crystal & symmetry & system & experimental value & theory & remark & E$_{vac}$ − E$_{F}$ [eV] \\
\hline
Cu & Fm-3m & (221) surface, unreconstructed, vicinal to (111) & Cu (fcc, Fm-3m): work function 4.4 eV (polycrystal) & LDA on rescaled PBEsol geometries & not checked against measurements & 4.90 \\
cubic TiN (titanium nitride) & Fm-3m, cubic & (112) surface, unreconstructed vicinal with (111) terraces ending in N, next-to-lowest-energy edge termination in PBEsol with chemical potentials halfway between their limits, least coordinated site 3-coordinate Ti, 1.3 N missing per repeat compared with bulk and terraces & TiN (Fm-3m): work function 4.5 eV & RPBE on rescaled PBEsol geometries & not checked against measurements & 3.78 \\